Simulation summary

| compound | space group | theory | remark | result |
|---|---|---|---|---|
| Al4Ga2As5P | P3m1, no. 156 | SevenNet-l3i5 (machine-learned potential) | - | elastic modulus C44 26.34 GPa; Poisson's ratio from the Hill-averaged bulk and shear moduli 0.294; empirical-model Hv 4.734 GPa; polycrystalline longitudinal sound velocity 5.239 km s⁻¹; transverse elastic wave velocity in the polycrystal 2.830 km s⁻¹; Debye temperature derived from elastic moduli 330.3 K |
| AuMn3Nb2 | P6_3/mmc, no. 194 | MACE-MPA-0 (machine-learned potential) | - | elastic modulus C44 43.85 GPa; Poisson's ratio from the Hill-averaged bulk and shear moduli 0.367; polycrystalline longitudinal sound velocity 4.843 km s⁻¹; transverse elastic wave velocity in the polycrystal 2.218 km s⁻¹; Debye temperature derived from elastic moduli 304.7 K |
| Sn2Sc6N | P-3m1, no. 164 | SevenNet-0 (machine-learned potential) | - | elastic modulus C44 13.02 GPa; Poisson's ratio from the Hill-averaged bulk and shear moduli 0.399; polycrystalline longitudinal sound velocity 4.669 km s⁻¹; transverse elastic wave velocity in the polycrystal 1.912 km s⁻¹; Debye temperature derived from elastic moduli 237.3 K |
| CuAg5 | P4/mmm, no. 123 | EAM (force field) | - | elastic modulus C44 49.90 GPa; Poisson's ratio from the Hill-averaged bulk and shear moduli 0.364; polycrystalline longitudinal sound velocity 3.886 km s⁻¹; transverse elastic wave velocity in the polycrystal 1.796 km s⁻¹; Debye temperature derived from elastic moduli 237.2 K |
| rutile WO2 | - | PET-MAD-S 1.6 (machine-learned potential) | - | elastic modulus C44 156.6 GPa; Poisson's ratio from the Hill-averaged bulk and shear moduli 0.267 |
| Mg2AgAlTe4 | I-42m | PET-OMAD-S (machine-learned potential) | - | elastic modulus C44 18.75 GPa; Poisson's ratio from the Hill-averaged bulk and shear moduli 0.338; polycrystalline longitudinal sound velocity 3.605 km s⁻¹; transverse elastic wave velocity in the polycrystal 1.784 km s⁻¹; Debye temperature derived from elastic moduli 188.5 K |
| Zn2Co4HfGe | P4/mmm, no. 123 | MACE-MPA-0 (machine-learned potential) | - | elastic modulus C44 102.7 GPa; Poisson's ratio from the Hill-averaged bulk and shear moduli 0.339; polycrystalline longitudinal sound velocity 5.242 km s⁻¹; transverse elastic wave velocity in the polycrystal 2.586 km s⁻¹; Debye temperature derived from elastic moduli 370.2 K |
| CuCo2 | P-3m1, no. 164 | EAM (force field) | - | elastic modulus C44 51.00 GPa; Poisson's ratio from the Hill-averaged bulk and shear moduli 0.322; polycrystalline longitudinal sound velocity 5.124 km s⁻¹; transverse elastic wave velocity in the polycrystal 2.624 km s⁻¹; Debye temperature derived from elastic moduli 389.4 K |
| GaAl3BP5 | R3m | PET-MAD-S 1.6 (machine-learned potential) | - | elastic modulus C44 49.87 GPa; Poisson's ratio from the Hill-averaged bulk and shear moduli 0.247; empirical-model Hv 8.239 GPa; polycrystalline longitudinal sound velocity 7.608 km s⁻¹; transverse elastic wave velocity in the polycrystal 4.412 km s⁻¹; Debye temperature derived from elastic moduli 548.8 K |
| AlMg2SrGe | I4mm, no. 107 | PET-MAD-S 1.6 (machine-learned potential) | - | elastic modulus C44 38.40 GPa; Poisson's ratio from the Hill-averaged bulk and shear moduli 0.206; polycrystalline longitudinal sound velocity 5.114 km s⁻¹; transverse elastic wave velocity in the polycrystal 3.113 km s⁻¹; Debye temperature derived from elastic moduli 353.2 K |
| Bi2Ti3ZrP2 | P3m1, no. 156 | PET-MAD-S 1.6 (machine-learned potential) | - | elastic modulus C44 90.87 GPa; Poisson's ratio from the Hill-averaged bulk and shear moduli 0.245; polycrystalline longitudinal sound velocity 5.016 km s⁻¹; transverse elastic wave velocity in the polycrystal 2.915 km s⁻¹; Debye temperature derived from elastic moduli 357.8 K |
| AlMnNb | P6_3/mmc, no. 194 | r²SCAN | doubtful | elastic modulus C44 52.13 GPa; orbital magnetic moment of the most magnetic element 0.023 Bohr magnetons; Poisson's ratio from the Hill-averaged bulk and shear moduli 0.263; polycrystalline longitudinal sound velocity 5.955 km s⁻¹; transverse elastic wave velocity in the polycrystal 3.379 km s⁻¹; Debye temperature derived from elastic moduli 446.9 K |